Computed values

hydroxylated α-quartz SiO2(0001) (9.7 geminal silanols/nm²), etch step (*O)2Si(OH)2 + H2O(g) → (*O)Si(OH)3 + *OH (H2O breaking the Si-O back bond, with a neighbouring group of the surface as the proton's relay), periodic slab with a lateral area of 1.44 nm² / r2SCAN+rVV10 / theoretical gap of the thin slab with its surface states (before the step): 6.46 eV / theoretical gap of the thin slab with its surface states (at the transition state): 5.69 eV / theoretical gap of the thin slab with its surface states (with the products adsorbed): 6.34 eV
clean Si(111)-2×2 with adatoms, reaction H2O(g) → OH* + H* (dissociative adsorption; OH goes to the Si adatom and H to the Si rest atom) at an adatom and the nearest rest atom (bare Si and bare Si), periodic cell with a 1.54 nm² cross section / HSE06-D3(BJ)//r2SCAN+rVV10 (remark: its k-points omit Γ, so the gap may be too wide) / theoretical gap of the thin slab with its surface states (before the step): 1.12 eV / highest occupied level of the slab (before the step, relative to vacuum): -5.25 eV / lowest unoccupied level of the slab (before the step, relative to vacuum): -4.13 eV / theoretical gap of the thin slab with its surface states (at the transition state): 1.05 eV / theoretical gap of the thin slab with its surface states (with the products adsorbed): 1.03 eV
Si0.5Ge0.5(100)-(2×1):H (one H per dimer atom), etch step (*GeH)(*Si)2SiH + H2O(g) → (*Si)2SiH(OH) + *GeH2 (H2O breaking the Si-Ge dimer bond), Si site, nearest neighbors before the step: H 1.49 Å, Si 2.35 Å, Si 2.36 Å, Ge 2.46 Å, bond broken: 2.46 Å, cell area: 1.22 nm² / HSE06-D3(BJ)//r2SCAN+rVV10 (remark: its k-points omit Γ, so the gap may be too wide; one random arrangement of the alloy) / theoretical gap of the thin slab with its surface states (before the step): 2.07 eV / highest occupied level of the slab (before the step, relative to vacuum): -5.26 eV / lowest unoccupied level of the slab (before the step, relative to vacuum): -3.19 eV / theoretical gap of the thin slab with its surface states (at the transition state): 2.00 eV / theoretical gap of the thin slab with its surface states (with the products adsorbed): 2.11 eV
β-Si3N4(0001) with 6.0 NH2 and 6.0 NH per nm², etch step (*N)2(*NH)Zr(NH2) + HCl(g) → (*N)2(*NH)ZrCl + NH3(g) (HCl replacing NH2; Zr in place of the reacting Si atom; the site also has a dative bond to *NH), 1.50 nm² cell / HSE06-D3(BJ)//r2SCAN+rVV10 / theoretical gap of the thin slab with its surface states (before the step): 4.14 eV / highest occupied level of the slab (before the step, relative to vacuum): -4.87 eV / lowest unoccupied level of the slab (before the step, relative to vacuum): -0.73 eV / theoretical gap of the thin slab with its surface states (after the step, with any gaseous product gone): 4.44 eV / highest occupied level of the slab (after the step, with any gaseous product gone, relative to vacuum): -5.38 eV / lowest unoccupied level of the slab (after the step, with any gaseous product gone, relative to vacuum): -0.94 eV